Computed values

Q: What does HSE06 ΔSCF on r2SCAN+rVV10 geometries give for a surface O atom (bonded to H and Ga, and to In of the adsorbate; 0.8 Å above the adsorbate-free surface's top heavy atom) beside intact adsorbed InCp on a-InGaZnO4 (6.9 OH/nm²) (coverage 0.86 per nm²) (remark: its lab check passed, but had no case like this; one small patch, and a learned potential made the glass; the surface is metastable, as it has a lower form; partly dissociated, with a bond stretched by over 18%)?
A: The core-level O 1s binding energy (from the vacuum level of the adsorbate-free surface, calibrated to one measured line) is 536.36 eV and the core-level O 1s binding-energy shift (relative to the substrate's own line) is 1.82 eV.

Q: What does r2SCAN give for the (22-45)[1-100] symmetric tilt grain boundary in hcp Zr (remark: not checked against measurements; r2SCAN puts another bulk phase lower; may depend on the cell's size; the boundary is a wide layer)?
A: The work of separation to the crystal's plain, relaxed faces is 3.19 J/m².

Q: What does rev-vdW-DF2//r2SCAN+rVV10 give for Mg(EtCp)2 adsorbed on hydroxylated α-Al2O3(0001), with 15.3 bridging OH per nm² (coverage 0.73 per nm², intact) (remark: not checked against measurements; partly dissociated, with a bond stretched by over 18%)?
A: The adsorption energy (negative if bound) is -1.13 eV.

Q: What does transition-state theory on ωB97M-V//r2SCAN+rVV10 give for the reaction O-[C3H9Si]* + Hf(OiPr)4 → O-Hf(OiPr)3* + [C3H9Si]OiPr (Hf(OiPr)4 = tetraisopropoxohafnium) at a full inhibitor layer of (dimethylamino)trimethylsilane (bound by SiMe3(NMe2) + H* → SiC3H9* + C2H7N; 2.8 per nm²), less one molecule per cell, on a-SiO2 (4.1 OH/nm²) (1.45 nm² cell, gas at 10 Pa) (remark: not checked against measurements; crowded by its periodic images; from a constrained structure, not a true saddle; one patch of a glass that a learned potential made; the slab has a lower form; the top may be a constrained point on the way into the layer; with estimated vibrations)?
A: The log10 of the net rate per site in s⁻¹, ignoring competing reactions (150 °C) is 0.2, the log10 of the net rate per site in s⁻¹, ignoring competing reactions (250 °C) is -0.8 and the log10 of the net rate per site in s⁻¹, ignoring competing reactions (350 °C) is -1.5.

Q: What does detailed balance with unit sticking on rev-vdW-DF2 give for c-C(CH2CH3)(SiCl3)CHCHCHCH on NiSi(111) with mixed Ni/Si termination (remark: this method missed its lab check on binding energies)?
A: The log10 of the desorption rate constant in s⁻¹ (200 °C) is 1.5, the log10 of the desorption rate constant in s⁻¹ (300 °C) is 4.8 and the log10 of the desorption rate constant in s⁻¹ (400 °C) is 7.0.

Q: What does r2SCAN give for the point defect Mn_Co in cobalt disilicide [Fm-3m, cubic] (remark: not checked against measurements)?
A: The formation energy relative to that of Mn's most stable site (extreme Co-rich limit, where a native defect costs no energy) is 1.44 eV, the formation energy relative to that of Mn's most stable site (extreme Si-rich limit, where a native defect costs no energy) is 0.50 eV and the formation energy relative to that of Mn's most stable site (chemical potentials midway between their two extremes) is 0.97 eV.

Q: What does LDA give for wurtzite GaN with Sc on 25% of the cation sites, with the dopants confined to every second basal plane (stress-free, Ga36Sc12N48 cell, uniform polarization reversal through the layered hexagonal structure) (remark: the same calculation in r2SCAN+rVV10 missed its lab check; real films switch at far lower fields)?
A: The intrinsic coercive field from the path's steepest slope (forward) is 28.9 MV/cm and the intrinsic coercive field from the path's steepest slope (backward) is 28.9 MV/cm.

Q: What does transition-state theory on HSE06-D3(BJ)//r2SCAN+rVV10 give for the reaction MoO2Br2 → MoO2Br* + Br* on a-MoO3 with 4.1 OH/nm² (Mo native oxide model) (1.46 nm² cell, gas at 10 Pa) (remark: r2SCAN+rVV10 missed its lab check on sticking probabilities; from a constrained structure, not a true saddle; one patch of a glass that a learned potential made; with estimated vibrations)?
A: The log10 of the rate constant of the reaction from the adsorbed state in s⁻¹ (250 °C) is 7.2.

Task: estimate the optB88-vdW//rev-vdW-DF2 result for SiCl2F/PtSi(011), Si-terminated, axes b < a < c (remark: the same calculation in rev-vdW-DF2 missed its lab check).
Answer: formation energy (against HF(g), SiH4(g), HCl(g) and H2(g)) -4.01 eV

Q: What does r2SCAN+rVV10 give for the reaction O(g) → O(surface) on Cu(110) surface carrying 8.4 adsorbed oxygen atoms per nm², with no termination before adsorption (0.72 nm² cell) (remark: this method missed its lab check; a rebuilt layer, which a real surface needn't reach)?
A: The mean reaction energy (from zero up to this coverage) is -4.92 eV.

Q: What does PBEsol give for the point defect Cu_Mo in molybdenum (remark: this method missed its lab check)?
A: The isotropic principal value of the elastic dipole (positive if it expands the crystal) is -5.3 eV.

Q: What does PBEsol on HSE06 geometries give for the point defect V_Ga in gallium nitride (charge -1, spin 1, about Cs symmetry, nucleus: Ga with 4 N at 1.86 to 1.97 Å, 3.87 Å from the atom with the most spin)?
A: The quadrupole coupling eQVzz/h of ⁶⁹Ga is -24.5 MHz and the net spin on the atom (in its Voronoi cell) is -0.001 electrons.

Task: estimate the r2SCAN+rVV10 result for the reaction aniline → NHPh* + H* (by N-H scission) on Ru (10-10), bare (0.92 nm² cell) (remark: r2SCAN+rVV10's magnetism here may be an artefact).
Answer: N-H distance at the transition state (a bond that the reaction breaks) 1.41 Å and lower bound on the transition state's imaginary frequency 1327 cm-1

Task: estimate the ωB97M-V/SMD//B3LYP-D4 result for the fifth intermediate in the aqueous cleavage of the Si-N bond of Si(NH2)3-NH2 (a cluster model of silicon nitride) by HF with acetic acid (3 further explicit waters, etchant at 1 mol/L, its parts already together, associative path; at this point: adduct).
Answer: Si-N Wiberg bond order (bond to the leaving group) 0.47, intrinsic atomic orbital charge on the central Si 1.78 e and intrinsic atomic orbital charge on the leaving N -0.76 e

Q: What does rev-vdW-DF2 give for the (011) surface plane of zirconium disilicide [Cmcm, orthorhombic] (outer planes as cut: Si2/Zr/Si/Si at depths of 0.0/0.5/0.7/1.1 Å, axes: 3.7 × 14.8 × 3.7 Å) (remark: not checked against measurements; the surface reconstructs far from this termination)?
A: The surface energy (at mid-range chemical potentials) is 1.7 J/m2, the surface energy (Si-poor limit) is 1.8 J/m2 and the surface energy (Si-rich limit) is 1.7 J/m2.

Q: What does LDA on r2SCAN+rVV10 geometries give for a WSi2(110)/Pca2_1-ZrO2(001)/WSi2(110) heterostructure under short-circuit boundary conditions (8 cation planes thick, tetragonal WSi2 strained to fit the film, abrupt single-domain model, polarization counted from cubic fluorite) (remark: not checked against measurements; the electrode is strained by up to 7.2%)?
A: The out-of-plane electric field in the film (negative if it opposes the polarization) is 3.5 MV/cm.

Q: What does optB86b-vdW on r2SCAN geometries give for Al diffusion by exchange with a vacancy in diniobium nitride [P-31m, trigonal] (on Nb's site, paired with a vacancy of Nb) (remark: the same calculation in r2SCAN missed its lab check)?
A: The activation energy of diffusion at a fixed vacancy concentration is 2.88 eV.

Q: What does ωB97M(2)//PBE0-D3(BJ) give for the gas-phase reaction CuF2 → CuF + F?
A: The bond dissociation enthalpy at 298 K is 333.0 kJ/mol.

Q: What does PBE0-D3(BJ) on r2SCAN+rVV10 geometries give for the reaction P=O + NH3 → P(NH2)-OH of one molecule with one P=O bond in P-doped amorphous SiO2 (PSG) with eight Si atoms for every P atom (simulation cell Si32P4O74) (at one 1.46 Å bond picked as typical, with the attacked P bonded to O at 1.46, O at 1.55, O at 1.57 and O at 1.58 Å, and the double bond's O to 1 P) (remark: barely checked against measurements; the glass is a bond-switching model; probably about 0.2 eV too low, to judge by coupled cluster on molecules)?
A: The transition-state energy (relative to the free gas and the empty glass) is 1.59 eV.

Task: estimate the HSE06 on r2SCAN+rVV10 geometries result for La-substituted wurtzite Al0.67Sc0.33N (4.17% cation-site substitution) (stress-free, one quasi-random Al30Sc16La2N48 cell, uniform polarization reversal through the layered hexagonal structure).
Answer: calculated band gap (at the transition state) 2.5 eV

Task: estimate the ωB97M-V//ωB97X-D3(BJ) result for the gas-phase dissociative ionization e⁻ + Mn(MeCp) → Mn⁺ + MeCp + 2 e⁻ (remark: not checked against measurements).
Answer: thermochemical threshold energy at 0 K 9.63 eV

Task: estimate the a collision-limit estimate on ωB97M-V//PBE0-D3(BJ) result for the gas-phase reaction Y(thd)3 → Y(thd)2 + thd (thd: 2,2,6,6-tetramethyl-3,5-heptanedionato) (remark: not checked against measurements; the functionals disagree widely; the program warned about an electronic state).
Answer: log10 of an upper bound on the high-pressure rate constant in s⁻¹ (200 °C) -41.3, log10 of an upper bound on the high-pressure rate constant in s⁻¹ (300 °C) -30.4 and log10 of an upper bound on the high-pressure rate constant in s⁻¹ (400 °C) -22.7

Task: estimate the HSE06-D3(BJ)//r2SCAN+rVV10 result for the reaction OH* + AcOH → OAc* + H2O (AcOH = acetic acid) on a-HfO2 (6.7 OH/nm²) (1.19 nm² cell) (remark: not checked against measurements; one patch of a glass that a learned potential made).
Answer: reaction energy (from the separated reactants to the adsorbed products) -1.14 eV, reaction energy (from the separated reactants to the separated products) -0.63 eV and desorption energy of the gaseous product 0.51 eV

Task: estimate the harmonic transition-state theory on RPBE//rev-vdW-DF2 result for the reaction Mo((CH3)3CN)* → Mo(CH3C(CH2)(CH3)N)* + H* on Si-terminated Mo3Si(110) (remark: the barrier may be too low, as DFT didn't follow the whole path).
Answer: log10 of the forward rate constant in s⁻¹ (200 °C) 4.2, log10 of the forward rate constant in s⁻¹ (300 °C) 5.6, log10 of the forward rate constant in s⁻¹ (400 °C) 6.6 and log10 of the backward rate constant in s⁻¹ (300 °C, per site at unit coverages) 13.1